Computed values

According to hybrid DFT (HSE06), Pt migration by the interstitial mechanism in CaF2 [Fm-3m] (path: the lowest for long-range travel, charge 0) (remark: a rival form or path lies close; not checked against measurements) has an activation volume for migration (positive when the barrier increases with pressure) of -1.7 Å3, a lowest slope of migration energy vs. tensile biaxial strain in the (001) plane among hop orientations of -10 meV/%, a strain derivative of the migration barrier for biaxial strain in the (001) plane (tensile positive), maximum over orientations of 28 meV/%, a min. dE_m/dε over orientations (uniaxial stress ∥ [110], tensile ε > 0) of -37 meV/% and a largest (most positive) strain coefficient of the migration energy among orientations, under uniaxial tension along [110] of 51 meV/%.
At the DFT (r2SCAN) level, Co interstitial migration in rutile GeO2 (path: the lowest for long-range travel along one line, charge +3) (remark: a change of spin could lower the barrier; a rival form or path lies close; not checked against measurements) shows an activation volume for migration (positive when the barrier increases with pressure) of -1.2 Å3, a biaxial strain sensitivity of the activation energy for migration, (001) plane, tension positive of 371 meV/%, a min. dE_m/dε over orientations (uniaxial stress ∥ [100], tensile ε > 0) of 90 meV/% and a largest (most positive) strain coefficient of the migration energy among orientations, under uniaxial tension along [100] of 107 meV/%.
According to DFT-PBEsol, Zn-vacancy-assisted migration of Zn-site Mg in zinc-blende ZnS (path: the lowest for long-range travel, charge -2) (remark: a rival form or path lies close; not checked against measurements) has an activation volume for migration (positive when the barrier increases with pressure) of -2.9 Å3, a lowest slope of migration energy vs. tensile biaxial strain in the (001) plane among hop orientations of -29 meV/%, a strain derivative of the migration barrier for biaxial strain in the (001) plane (tensile positive), maximum over orientations of 92 meV/%, a min. dE_m/dε over orientations (uniaxial stress ∥ [110], tensile ε > 0) of -16 meV/% and a largest (most positive) strain coefficient of the migration energy among orientations, under uniaxial tension along [110] of 68 meV/%.
According to DFT (r2SCAN), Zn migration by the interstitial mechanism in zinc-blende GaAs [F-43m] (path: the lowest for long-range travel, charge 0) (remark: a rival form or path lies close; this method missed its lab check) has an activation volume for migration (positive when the barrier increases with pressure) of 0.6 Å3, a lowest slope of migration energy vs. tensile biaxial strain in the (001) plane among hop orientations of -29 meV/%, a strain derivative of the migration barrier for biaxial strain in the (001) plane (tensile positive), maximum over orientations of 49 meV/%, a min. dE_m/dε over orientations (uniaxial stress ∥ [110], tensile ε > 0) of -21 meV/% and a largest (most positive) strain coefficient of the migration energy among orientations, under uniaxial tension along [110] of 31 meV/%.
At the hybrid DFT (HSE06) level, Ga migration by the vacancy mechanism in zinc-blende AlAs [F-43m] (path: the lowest for long-range travel, on Al's site, paired with a vacancy of Al, charge -3) (remark: a rival form or path lies close; not checked against measurements) shows an activation volume for migration (positive when the barrier increases with pressure) of -0.3 Å3, a lowest slope of migration energy vs. tensile biaxial strain in the (001) plane among hop orientations of -43 meV/%, a strain derivative of the migration barrier for biaxial strain in the (001) plane (tensile positive), maximum over orientations of 90 meV/%, a min. dE_m/dε over orientations (uniaxial stress ∥ [110], tensile ε > 0) of -24 meV/% and a largest (most positive) strain coefficient of the migration energy among orientations, under uniaxial tension along [110] of 54 meV/%.
At the RPBE level, Co-vacancy-assisted migration of Co-site In in hcp Co (path: the lowest for long-range travel) (remark: a rival form or path lies close; this method missed its lab check) shows an activation volume for migration (positive when the barrier increases with pressure) of 2.2 Å3, a biaxial strain sensitivity of the activation energy for migration, (001) plane, tension positive of -18 meV/%, a min. dE_m/dε over orientations (uniaxial stress ∥ [100], tensile ε > 0) of -41 meV/% and a largest (most positive) strain coefficient of the migration energy among orientations, under uniaxial tension along [100] of 50 meV/%.
At the DD-r2SCAN level, O-vacancy-assisted migration of O-site F in ZrSiO4 [I4_1/amd, #141] (path: the lowest for long-range travel, charge +1) (remark: a rival form or path lies close; not checked against measurements) shows an activation volume for migration (positive when the barrier increases with pressure) of 1.0 Å3, a biaxial strain sensitivity of the activation energy for migration, (001) plane, tension positive of -23 meV/%, a min. dE_m/dε over orientations (uniaxial stress ∥ [100], tensile ε > 0) of -81 meV/% and a largest (most positive) strain coefficient of the migration energy among orientations, under uniaxial tension along [100] of 59 meV/%.
According to RPBE, C migration by the interstitial mechanism in Ni [Fm-3m] (path: the lowest for long-range travel) (remark: this method missed its lab check) has an activation volume for migration (positive when the barrier increases with pressure) of 3.1 Å3, a lowest slope of migration energy vs. tensile biaxial strain in the (111) plane among hop orientations of -96 meV/%, a strain derivative of the migration barrier for biaxial strain in the (111) plane (tensile positive), maximum over orientations of -33 meV/% and a strain coefficient of the migration energy under uniaxial tension along [100] of -10 meV/%.
At the hybrid DFT (HSE06) level, P-vacancy-assisted migration of P-site Se in GaP (path: the lowest for long-range travel, charge -2) (remark: a rival form or path lies close; not checked against measurements) shows an activation volume for migration (positive when the barrier increases with pressure) of -2.8 Å3, a lowest slope of migration energy vs. tensile biaxial strain in the (001) plane among hop orientations of -6 meV/%, a strain derivative of the migration barrier for biaxial strain in the (001) plane (tensile positive), maximum over orientations of 43 meV/%, a min. dE_m/dε over orientations (uniaxial stress ∥ [110], tensile ε > 0) of -98 meV/% and a largest (most positive) strain coefficient of the migration energy among orientations, under uniaxial tension along [110] of 130 meV/%.
According to hybrid DFT (HSE06), Se migration by the vacancy mechanism in CuAu-I ordered InGaAs2 [P-4m2] (an ordered alloy, path: the lowest for long-range travel within one plane, on As's site, paired with a vacancy of As, charge +2) (remark: the pair may not be bound; a rival form or path lies close; not checked against measurements) has an activation volume for migration (positive when the barrier increases with pressure) of 11.5 Å3, a biaxial strain sensitivity of the activation energy for migration, (001) plane, tension positive of -150 meV/%, a smallest (signed) strain coefficient of the migration barrier over all orientations, uniaxial tension along tetragonal [100] of -99 meV/% and an upper limit over orientations of the change in hopping barrier per unit tensile strain, uniaxially stressed along [100] of the tetragonal cell of -48 meV/%.
At the hybrid DFT (HSE06) level, Zr interstitial migration in A-type La2O3 (path: the lowest for long-range travel within one plane, charge +2) (remark: a rival form or path lies close; not checked against measurements) shows an activation volume for migration (positive when the barrier increases with pressure) of 22.3 Å3.
According to RPBE, Pt-vacancy-assisted migration of Pt-site Mo in Pt (path: the lowest for long-range travel) (remark: an unconfirmed saddle; the same calculation in PBEsol missed its lab check) has an activation volume for migration (positive when the barrier increases with pressure) of 4.0 Å3, a lowest slope of migration energy vs. tensile biaxial strain in the (111) plane among hop orientations of -64 meV/%, a strain derivative of the migration barrier for biaxial strain in the (111) plane (tensile positive), maximum over orientations of -22 meV/%, a min. dE_m/dε over orientations (uniaxial stress ∥ [100], tensile ε > 0) of -95 meV/% and a largest (most positive) strain coefficient of the migration energy among orientations, under uniaxial tension along [100] of 33 meV/%.
At the hybrid DFT (HSE06) level, As migration by the interstitial mechanism in rhombohedral LaAlO3 [R-3c] (path: the lowest for long-range travel, charge +3) (remark: rough, as the host's stress is far from linear; an unconfirmed saddle; not checked against measurements) shows an activation volume for migration (positive when the barrier increases with pressure) of -0.1 Å3, a biaxial strain sensitivity of the activation energy for migration, (001) plane, tension positive of 6 meV/%, a min. dE_m/dε over orientations (uniaxial stress ∥ [100], tensile ε > 0) of -64 meV/% and a largest (most positive) strain coefficient of the migration energy among orientations, under uniaxial tension along [100] of 121 meV/%.
According to DFT-PBEsol, Sb migration by the interstitial mechanism in zinc-blende InP [F-43m] (path: the lowest for long-range travel, charge +1) (remark: a rival form or path lies close; the same calculation in r2SCAN missed its lab check) has an activation volume for migration (positive when the barrier increases with pressure) of -3.9 Å3, a lowest slope of migration energy vs. tensile biaxial strain in the (001) plane among hop orientations of -9 meV/%, a strain derivative of the migration barrier for biaxial strain in the (001) plane (tensile positive), maximum over orientations of 26 meV/%, a min. dE_m/dε over orientations (uniaxial stress ∥ [110], tensile ε > 0) of -63 meV/% and a largest (most positive) strain coefficient of the migration energy among orientations, under uniaxial tension along [110] of 54 meV/%.
At the DFT-PBEsol level, Cd migration by the vacancy mechanism in wurtzite ZnO [P63mc] (path: the lowest for long-range travel, on Zn's site, paired with a vacancy of Zn, charge -2) (remark: a rival form or path lies close; not checked against measurements) shows an activation volume for migration (positive when the barrier increases with pressure) of -0.3 Å3, a biaxial strain sensitivity of the activation energy for migration, (001) plane, tension positive of 5 meV/%, a min. dE_m/dε over orientations (uniaxial stress ∥ [100], tensile ε > 0) of -9 meV/% and a largest (most positive) strain coefficient of the migration energy among orientations, under uniaxial tension along [100] of 7 meV/%.
At the DFT (r2SCAN) level, W interstitial migration in wurtzite BeO (path: the lowest for long-range travel within one plane, charge +2) (remark: a rival form or path lies close; not checked against measurements) shows an activation volume for migration (positive when the barrier increases with pressure) of 2.7 Å3.
At the DFT-PBEsol level, Pd interstitial migration in cubic Y2O3 (path: the lowest for long-range travel, charge 0) (remark: a rival form or path lies close; not checked against measurements) shows an activation volume for migration (positive when the barrier increases with pressure) of -3.1 Å3, a lowest slope of migration energy vs. tensile biaxial strain in the (001) plane among hop orientations of 15 meV/%, a strain derivative of the migration barrier for biaxial strain in the (001) plane (tensile positive), maximum over orientations of 38 meV/%, a min. dE_m/dε over orientations (uniaxial stress ∥ [110], tensile ε > 0) of 4 meV/% and a largest (most positive) strain coefficient of the migration energy among orientations, under uniaxial tension along [110] of 27 meV/%.